First-principles data

## La2FeRuGe2 (space group P-4m2, no. 115), (1,1) superlattice
r²SCAN+rVV10 results
volume: 21 Å³/atom

## Hg2SeS (space group P-4m2, no. 115), (2,2) superlattice
DFT (PBEsol) results
volume: 27 Å³/atom